1. FePt4Zn (space group P4/mmm): MACE-MPA-0 (machine-learned potential) (remark: without LO-TO splitting) highest Γ-point phonon frequency 243 cm-1
2. CdSe (space group Fm-3m): DFT-HSE06 calculated largest energy gap near the Fermi level 0.348 eV, calculated energy of the lowest unoccupied state relative to the highest occupied state 0.348 eV; vs expt.: CdSe (wurtzite, P63mc): band gap = 1.73 eV
3. Ta4MoVC6 (space group C2/m): DFT-PBEsol density of electronic states g(E) within roughly 0.4 eV on either side of the Fermi level 0.426 states/eV per atom
4. ordered Ba0.5Ca0.5 (001) surface (space group P4/nmm), 9.0 Å thin film: DFT-HSE06 E_vac − EF 2.24 eV
5. Ag2Cu (space group P3m1), Li substitutional on Ag (LiAg) (site 6 of 6), 1 of 24 replaced: MACE-MPA-0 (machine-learned potential) substitution energy E_sub -0.58 eV
6. SnN2 (space group Pa-3): DFT-HSE06 V/N 10.8 Å3/atom
7. Rh4MnNiSe12 (space group P-1): DFT-r2SCAN density of electronic states g(E) within roughly 0.4 eV on either side of the Fermi level 0.366 states/eV per atom, spin polarisation of the electronic states near the Fermi level -11.74 %, largest on-site spin moment 2.243 μ_B
8. Sn3Cd2S5 (space group C2/m): DFT-r2SCAN (remark: doubtful: the gap is so narrow that the bands may be inverted) hole effective mass (harmonic mean over directions) 0.199 mₑ
9. In3AlN3P (space group P3m1), Sn substitutional on In (SnIn) (next to 4 N), 1 of 12 replaced: DFT-PBEsol substitution energy E_sub 0.71 eV
10. MnZrS3 (space group P21/m): DFT (LDA) total magnetic moment per atom 0.95 μB/atom
11. SrRhSn (100) surface (space group P4/nmm), 6.7 Å thin film: DFT-HSE06 E_vac − EF 2.87 eV
12. CrIr2Rh (100) surface (space group I4/mmm), 3.8 Å thin film: DFT-PBEsol calculated bandgap energy 0.00 eV
13. ordered Ba2Si0.5Ge0.5 (11-20) surface (space group R-3m), 13.9 Å thin film: DFT-PBEsol specific surface energy 0.49 J m-2
14. K3F2Br (010) surface (space group Immm), 13.1 Å thin film: DFT-r2SCAN calculated bandgap energy 4.55 eV
15. BaSrGa4O8 (space group Imm2), Pb substituting for Ga, 1 in 8: DFT-PBEsol calculated largest energy gap near the Fermi level 1.764 eV, calculated energy of the lowest unoccupied state relative to the highest occupied state 0.116 eV
16. NiCuAl2 (space group Fm-3m), (110) surface, 6.2 Å film: DFT (LDA) (remark: doubtful) density of electronic states g(E) within roughly 0.2 eV on either side of the Fermi level 0.435 states/eV per atom
17. W3MoSe7Te (space group Pm), Cl substituting for Se (site 5 of 7), 1 in 28: PET-OMat-S+D3(BJ) (machine-learned potential) substitution energy E_sub 0.31 eV
18. CsO3 (100) surface (space group P21/c), 11.6 Å thin film: DFT (LDA) ionization energy 4.03 eV
19. MoSi7C8 (space group I-4m2), B substitutional on Si (BSi) (site 1 of 2), 1 of 14 replaced: DFT-r2SCAN density of electronic states g(E) within roughly 0.4 eV on either side of the Fermi level 0.086 states/eV per atom, spin polarisation of the electronic states near the Fermi level 93.28 %, total spin moment ms of the cell 3 μ_B, largest on-site spin moment 0.835 μ_B
20. IrSb2 (010) surface (space group P21/c), 6.6 Å thin film: DFT-r2SCAN CBM depth below vacuum 4.48 eV
21. Ag8Al (space group I4/mmm), (100) surface, 17.1 Å film: DFT-HSE06 calculated bandgap energy 0.00 eV
22. Mg2Rh6C (111) surface (space group Fm-3m), 4.5 Å thin film: DFT-PBEsol density of electronic states g(E) within roughly 0.2 eV on either side of the Fermi level 1.296 states/eV per atom
23. Cd2ZnSeTe2 (100) surface (space group I-4m2), 6.6 Å thin film: DFT-HSE06 specific surface energy 0.29 J m-2
24. RhPt8Pd2 (space group C2/m): DFT (LDA) density of electronic states g(E) within roughly 0.4 eV on either side of the Fermi level 1.572 states/eV per atom